{"formula": "PrNiSi2", "sg": "Cmcm, orthorhombic", "xc": "r²SCAN", "electrons per atom (filled shells, Pr 5d)": 2.4, "band centre from the Fermi level (filled shells, Pr 5d) [eV]": -2.72, "electrons per atom (filled shells, Ni 3d)": 8.9, "band centre from the Fermi level (filled shells, Ni 3d) [eV]": -2.43, "electrons per atom (filled shells, Si 3p)": 2.8, "band centre from the Fermi level (filled shells, Si 3p) [eV]": -3.33}
{"formula": "K2CeI6", "sg": "R-3, rhombohedral", "xc": "r²SCAN+rVV10", "energy above hull [meV/atom]": 44, "cohesive energy [eV/atom]": 3.13, "density [g/cm³]": 4.13, "formation energy with spin-orbit coupling [eV/atom]": -1.465}
{"formula": "Ba2Ag3Sb5", "sg": "C2/c, monoclinic", "xc": "r²SCAN+rVV10", "states at the Fermi level per eV per atom of its element (Ba 5d)": 0.24, "states at the Fermi level per eV per atom of its element (Ag 4d)": 0.085, "states at the Fermi level per eV per atom of its element (Sb 5s)": 0.032, "states at the Fermi level per eV per atom of its element (Sb 5p)": 0.51}
{"formula": "Li4PbFeO6", "sg": "C2", "xc": "r²SCAN+U", "electrons per atom (filled shells, Pb 6s)": 0.9, "band centre from the valence band top (filled shells, Pb 6s) [eV]": -7.43, "electrons per atom (filled shells, Pb 6p)": 0.9, "band centre from the valence band top (filled shells, Pb 6p) [eV]": -3.97, "electrons per atom (filled shells, Fe 3d)": 5.6, "band centre from the valence band top (filled shells, Fe 3d) [eV]": -5.80}